{"formula": "the gas-phase dissociative electron attachment e⁻ + BH2F → BHF⁻ + H", "xc": "r2SCAN-D4//ωB97X-D3(BJ)", "remark": "not checked against measurements", "thermochemical threshold Eth(0 K) [eV]": 4.11}
{"formula": "a-Al2O3 (7.2 OH/nm²)", "case": "reaction SiMe2(C2H4CF3)(NMe2) → SiMe2(C2H4CF3)* + NMe2* (SiMe2(C2H4CF3)(NMe2) = (dimethylamino)dimethyl(3,3,3-trifluoropropyl)silane), 1.11 nm² cell", "xc": "r2SCAN+rVV10", "remark": "crowded by its periodic images; one patch of a glass that a learned potential made; other bonds change too; the slab has a lower form", "Si–O separation at the saddle point for the bond that forms [angstrom]": 1.83, "N–Al separation at the saddle point for the bond that forms [angstrom]": 1.88, "dTS(Si–N) of the bond cleaved in the reaction [angstrom]": 2.53, "lower bound on the imaginary frequency of the transition state [1/cm]": 89}
{"formula": "methylated a-SiO2 (SiOCH model) with 2.8 Si-CH3 and 1.4 OH per nm²", "case": "dichlorodimethylsilane adsorbed, 1.45 nm² cell, gas at 10 Pa", "xc": "transition-state theory on r2SCAN+rVV10", "remark": "not checked against measurements; one patch of a glass that a learned potential made; the slab may have a lower form", "log₁₀ of the equilibrium fractional surface coverage of the undissociated molecule at 250 °C, reactions excluded": -7.4}
{"formula": "AlN", "sg": "P63mc, no. 186", "case": "ordered alloy with Fe substituting for 1 of 8 Al atoms, wurtzite structure, neutral Al7FeN8 cell of symmetry P3m1, in tension along [0001], other stresses relaxed", "xc": "r²SCAN", "remark": "on a coarse k-mesh that may miss the band edges", "bandgap between the highest occupied and lowest unoccupied states at the maximum of the r2SCAN stress–strain curve (zero if the guest species contributes free carriers) [eV]": 1.40}
{"formula": "VN(111)/Pca2_1-HfO2(111)/VN(111) junction in short circuit with N termination of both electrodes", "case": "6 cation planes thick, rock-salt VN strained to fit the film, abrupt single-domain model, polarization counted from cubic fluorite", "xc": "PBEsol on r2SCAN+rVV10 geometries", "remark": "not checked against measurements; the electrode is strained by up to 7.3%; an electrode reconstructed; sensitive to the k-mesh; sensitive to spin", "out-of-plane electric field in the film (negative when opposite to the polarization) [MV/cm]": 0.8}
{"formula": "Al23V4", "sg": "P63/mmc, no. 194", "xc": "rev-vdW-DF2", "formation enthalpy [eV/atom]": -0.17}
{"formula": "isolated neutral Ni–Zr atom pair", "case": "lowest electronic state found, the interaction energy over the bare nuclei's repulsion", "xc": "scalar-relativistic r2SCAN", "remark": "not checked against measurements", "screening function at r = 0.25 Å": 0.176, "screening function at r = 0.3 Å": 0.136, "screening function at r = 0.35 Å": 0.106, "screening function at r = 0.4 Å": 0.0845, "screening function at r = 0.45 Å": 0.0678, "screening function at r = 0.5 Å": 0.0550}
{"formula": "HfO2", "sg": "P21/c, no. 14", "case": "baddeleyite structure, axes a < b < c, β = 100°, in tension along [101], other stresses relaxed", "xc": "GGA-PBEsol", "tensile stress (true) at 10% extension [GPa]": 1.58}
{"formula": "Mo", "sg": "Im-3m, no. 229", "case": "tungsten impurity atoms dissolved", "xc": "RPBE on r2SCAN geometries", "remark": "the same calculation in r2SCAN missed its lab check on differences between solutes", "equilibrium vacancy-mechanism diffusion activation energy Q, measured from its lowest-energy site [eV]": 4.23}
{"formula": "gaseous PO2F", "case": "name: fluorodioxophosphorus", "xc": "ωB97M-V without VV10//ωB97X-D3(BJ)", "permanent dipole moment (PDM) [D]": 1.33}
{"formula": "clean β-Ga2O3(010) surface", "case": "reaction Ga(HCOO)3* + 3 H* (on O) → Ga vacancy holding 3 H + Ga(HCOO)3(g) at a top Ga atom (originally bonded to 3 O), 1.37 nm² cell", "xc": "RPBE//r2SCAN+rVV10", "remark": "not checked against measurements; a state may be metastable; the surface is metastable, as it has a lower form", "desorption energy (E_des) of the etch product [eV]": 2.22}
{"formula": "clean silicon (001) surface with a 2×1 reconstruction", "case": "reaction SiH2I2(g) → SiH2I* + I* (dissociative adsorption; the two halves go to neighbouring atoms of two dimers in one row) at whichever two nearby dimer atoms give the lowest path (bare Si and bare Si), 2.36 nm² cell", "xc": "RPBE//r2SCAN+rVV10", "remark": "not checked against measurements; a state with two lone dangling bonds may have a lower, spin-polarized form", "reaction energy ΔE, separated reactants → product [eV]": -1.65}